Relaxed structures from a DFT study of BF3 adsorbed on bare GaAs(110)

They can include metastable forms and reference structures, such as a clean host or a free molecule. Learned potentials proposed many of the starting structures, and made any amorphous part.

A slab (As30BF3Ga30), relaxed in r2SCAN+rVV10 with the first 24 atoms held:
64
Lattice="11.9803 0 0 0 11.2952 0 0 0 25" pbc="T T F"
As 1.997 1.584 5
As 5.99 1.583 5.001
As 9.984 1.584 5
As 1.997 7.231 5
As 5.99 7.231 5
As 9.984 7.231 5
Ga 0 0.397 5.671
Ga 3.993 0.396 5.671
Ga 7.987 0.396 5.671
Ga 0 6.044 5.671
Ga 3.993 6.044 5.671
Ga 7.987 6.044 5.671
Ga 1.996 2.787 7.159
Ga 5.99 2.787 7.159
Ga 9.984 2.787 7.159
As 0 4.211 7.239
As 3.993 4.21 7.239
As 7.987 4.21 7.239
Ga 1.997 8.434 7.158
Ga 5.99 8.434 7.159
Ga 9.984 8.434 7.158
As 0 9.858 7.238
As 3.994 9.858 7.238
As 7.987 9.858 7.238
As 1.989 1.426 9.234
As 5.99 1.401 9.2
As 9.992 1.426 9.234
Ga 0 5.648 9.237
Ga 3.99 5.659 9.225
Ga 7.991 5.659 9.225
As 1.994 7.088 9.238
As 5.99 7.093 9.238
As 9.987 7.088 9.238
Ga 0 11.271 9.248
Ga 3.978 11.284 9.234
Ga 8.002 11.284 9.234
Ga 5.99 2.82 11.191
As 0 4.212 11.232
As 3.991 4.22 11.197
As 7.989 4.22 11.197
As 3.99 9.857 11.237
As 7.991 9.857 11.237
Ga 2 2.794 11.294
Ga 9.981 2.794 11.294
Ga 2.003 8.404 11.343
Ga 5.99 8.428 11.333
Ga 9.978 8.404 11.343
As 0 9.835 11.253
Ga 0 0.395 12.796
Ga 3.903 0.388 12.804
Ga 8.077 0.388 12.804
Ga 0 6.032 12.825
Ga 4.035 5.964 12.871
Ga 7.946 5.964 12.871
As 5.99 1.525 13.296
As 1.969 1.623 13.485
As 10.011 1.623 13.485
As 2.017 7.184 13.491
As 5.99 7.247 13.472
As 9.963 7.184 13.492
F 4.839 4.002 14.436
F 7.141 4.002 14.434
B 5.99 3.314 14.767
F 5.991 2.778 15.993

A slab (As30BF3Ga30), relaxed in r2SCAN+rVV10 with the first 24 atoms held:
64
Lattice="11.9803 0 0 0 11.2952 0 0 0 25" pbc="T T F"
As 1.997 1.584 5
As 5.99 1.583 5.001
As 9.984 1.584 5
As 1.997 7.231 5
As 5.99 7.231 5
As 9.984 7.231 5
Ga 0 0.397 5.671
Ga 3.993 0.396 5.671
Ga 7.987 0.396 5.671
Ga 0 6.044 5.671
Ga 3.993 6.044 5.671
Ga 7.987 6.044 5.671
Ga 1.996 2.787 7.159
Ga 5.99 2.787 7.159
Ga 9.984 2.787 7.159
As 0 4.211 7.239
As 3.993 4.21 7.239
As 7.987 4.21 7.239
Ga 1.997 8.434 7.158
Ga 5.99 8.434 7.159
Ga 9.984 8.434 7.158
As 0 9.858 7.238
As 3.994 9.858 7.238
As 7.987 9.858 7.238
As 1.997 1.402 9.201
As 5.998 1.426 9.234
As 9.976 1.426 9.234
Ga 7.987 5.648 9.236
Ga 3.997 5.659 9.225
Ga 11.977 5.659 9.225
As 1.997 7.093 9.237
As 5.993 7.088 9.238
As 9.981 7.088 9.238
Ga 4.008 11.285 9.234
Ga 7.987 11.272 9.248
Ga 11.965 11.285 9.234
Ga 1.997 2.821 11.192
As 3.996 4.221 11.197
As 7.987 4.213 11.232
As 11.978 4.221 11.197
As 3.997 9.858 11.237
As 11.977 9.858 11.238
Ga 5.987 2.795 11.294
Ga 9.986 2.795 11.294
Ga 1.997 8.429 11.332
Ga 5.984 8.404 11.343
Ga 9.99 8.404 11.343
As 7.987 9.835 11.252
Ga 4.084 0.389 12.804
Ga 7.987 0.394 12.796
Ga 11.889 0.389 12.804
Ga 7.987 6.033 12.826
Ga 0.041 5.963 12.872
Ga 3.951 5.963 12.872
As 1.997 1.526 13.298
As 6.018 1.623 13.485
As 9.955 1.623 13.485
As 1.996 7.247 13.471
As 5.969 7.185 13.492
As 10.005 7.185 13.492
F 0.846 4.007 14.435
F 3.146 4.007 14.435
B 1.996 3.318 14.767
F 1.996 2.786 15.995

A slab (As30BF3Ga30), relaxed in r2SCAN+rVV10 with the first 24 atoms held:
64
Lattice="11.9803 0 0 0 11.2952 0 0 0 25" pbc="T T F"
As 1.997 1.584 5
As 5.99 1.583 5.001
As 9.984 1.584 5
As 1.997 7.231 5
As 5.99 7.231 5
As 9.984 7.231 5
Ga 0 0.397 5.671
Ga 3.993 0.396 5.671
Ga 7.987 0.396 5.671
Ga 0 6.044 5.671
Ga 3.993 6.044 5.671
Ga 7.987 6.044 5.671
Ga 1.996 2.787 7.159
Ga 5.99 2.787 7.159
Ga 9.984 2.787 7.159
As 0 4.211 7.239
As 3.993 4.21 7.239
As 7.987 4.21 7.239
Ga 1.997 8.434 7.158
Ga 5.99 8.434 7.159
Ga 9.984 8.434 7.158
As 0 9.858 7.238
As 3.994 9.858 7.238
As 7.987 9.858 7.238
Ga 3.997 0.011 9.224
Ga 7.987 0 9.236
Ga 11.977 0.011 9.225
As 1.997 1.446 9.237
As 5.993 1.44 9.238
As 9.981 1.44 9.238
Ga 4.008 5.637 9.235
Ga 7.987 5.624 9.248
Ga 11.965 5.638 9.235
As 1.997 7.05 9.2
As 5.998 7.074 9.234
As 9.976 7.074 9.234
As 3.997 4.21 11.238
As 11.977 4.211 11.238
Ga 1.997 8.469 11.191
As 3.996 9.868 11.196
As 7.987 9.861 11.232
As 11.978 9.868 11.198
Ga 1.997 2.781 11.333
Ga 5.984 2.755 11.344
Ga 9.99 2.757 11.343
As 7.987 4.188 11.253
Ga 5.987 8.443 11.294
Ga 9.986 8.443 11.294
Ga 7.986 0.385 12.827
Ga 4.086 6.036 12.804
Ga 7.987 6.042 12.796
Ga 11.89 6.037 12.805
Ga 0.04 0.317 12.871
Ga 3.95 0.312 12.874
As 1.998 7.173 13.296
As 5.968 1.536 13.493
As 10.004 1.538 13.492
As 1.996 1.598 13.472
As 6.019 7.272 13.485
As 9.956 7.272 13.485
F 0.854 9.652 14.442
F 3.155 9.651 14.434
B 2.005 8.961 14.768
F 2.01 8.425 15.994

A slab (As30BF3Ga30), relaxed in r2SCAN+rVV10 with the first 24 atoms held:
64
Lattice="11.9803 0 0 0 11.2952 0 0 0 25" pbc="T T F"
As 1.997 1.584 5
As 5.99 1.583 5.001
As 9.984 1.584 5
As 1.997 7.231 5
As 5.99 7.231 5
As 9.984 7.231 5
Ga 0 0.397 5.671
Ga 3.993 0.396 5.671
Ga 7.987 0.396 5.671
Ga 0 6.044 5.671
Ga 3.993 6.044 5.671
Ga 7.987 6.044 5.671
Ga 1.996 2.787 7.159
Ga 5.99 2.787 7.159
Ga 9.984 2.787 7.159
As 0 4.211 7.239
As 3.993 4.21 7.239
As 7.987 4.21 7.239
Ga 1.997 8.434 7.158
Ga 5.99 8.434 7.159
Ga 9.984 8.434 7.158
As 0 9.858 7.238
As 3.994 9.858 7.238
As 7.987 9.858 7.238
Ga 3.997 0.012 9.224
Ga 7.987 0 9.236
Ga 11.977 0.011 9.224
As 1.997 1.446 9.237
As 5.993 1.441 9.238
As 9.981 1.441 9.238
Ga 4.008 5.637 9.235
Ga 7.987 5.624 9.248
Ga 11.965 5.637 9.235
As 1.997 7.049 9.2
As 5.998 7.074 9.234
As 9.976 7.074 9.234
As 3.997 4.21 11.238
As 11.977 4.21 11.238
Ga 1.997 8.469 11.19
As 3.996 9.868 11.197
As 7.987 9.861 11.232
As 11.978 9.868 11.197
Ga 1.996 2.78 11.333
Ga 5.984 2.756 11.344
Ga 9.99 2.756 11.343
As 7.987 4.188 11.253
Ga 5.987 8.443 11.294
Ga 9.986 8.443 11.294
Ga 7.987 0.385 12.827
Ga 4.085 6.036 12.804
Ga 7.987 6.042 12.796
Ga 11.89 6.037 12.805
Ga 0.041 0.315 12.872
Ga 3.951 0.315 12.873
As 1.998 7.173 13.296
As 5.969 1.536 13.492
As 10.005 1.537 13.492
As 1.996 1.599 13.472
As 6.019 7.272 13.485
As 9.956 7.272 13.485
F 0.848 9.652 14.438
F 3.148 9.653 14.437
B 1.998 8.963 14.768
F 1.999 8.427 15.994
